First-principles data

- TaRhF$_8$ (space group P-1): r²SCAN+rVV10 theoretical density 5.31 g/cm³, cohesive energy (E$_{coh}$) 4.93 eV/atom
- PdRe (space group P-6m2): r²SCAN+rVV10 theoretical density 16.83 g/cm³, cohesive energy (E$_{coh}$) 6.08 eV/atom, total density of states (TDOS) at E$_F$ 0.839 per eV per atom
- In$_3$YTe$_4$ (space group Pm-3m): r²SCAN+rVV10 theoretical density 6.38 g/cm³, energy relative to the most stable decomposition products 91 meV atom⁻¹, cohesive energy (E$_{coh}$) 3.50 eV/atom, total density of states (TDOS) at E$_F$ 0.42 per eV per atom
- Rh8Cu3Sn6 (space group R-3): PBEsol theoretical density 10.72 g/cm³, total density of states (TDOS) at E$_F$ 0.44 per eV per atom
- HfBeBi (space group Cmcm): r²SCAN+rVV10 theoretical density 10.56 g/cm³, cohesive energy (E$_{coh}$) 4.66 eV/atom, total density of states (TDOS) at E$_F$ 0.318 per eV per atom
- Ca$_5$Si$_3$ (space group I4/mcm): r²SCAN theoretical density 2.19 g/cm³, energy relative to the most stable decomposition products -4 meV atom⁻¹, cohesive energy (E$_{coh}$) 3.62 eV/atom, total density of states (TDOS) at E$_F$ 0.25 per eV per atom; vs lab value: density = 2.22 g/cm³ (Cr5B3 type, single crystal, X-ray density)
- Ir$_2$Sr (space group Fd-3m): r²SCAN theoretical density 13.75 g/cm³, cohesive energy (E$_{coh}$) 5.66 eV/atom, total density of states (TDOS) at E$_F$ 0.62 per eV per atom
- rutile GeO2 (space group P42/mnm): r²SCAN+rVV10 theoretical density 6.26 g/cm³, cohesive energy (E$_{coh}$) 5.16 eV/atom; vs lab value: density = 6.2777 g/cm³ (rutile, 298 K, X-ray density), cohesive energy = 340.9 kcal/mol (rutile)